wurtzite Al₀.₆₇Sc₀.₃₃N(0001) thin-film capacitor with its top and bottom Pt(111) electrodes shorted together, 16 cation planes thick, ordered alloy with zigzag chains of the rarer cation, fcc Pt strained to fit the film, abrupt single-domain model, at the interface that the polarization points toward
functional: r2SCAN+rVV10
remark: not checked against measurements
areal density of contacts between aluminum in the film and platinum in the electrode: 7.2 per nm²
d_min(Al_film–Pt_electrode): 2.52 Å
average Al(film)–Pt(electrode) bond length: 2.54 Å
areal density of contacts between scandium in the film and platinum in the electrode: 14.5 per nm²
d_min(Sc_film–Pt_electrode): 2.70 Å
average Sc(film)–Pt(electrode) bond length: 3.13 Å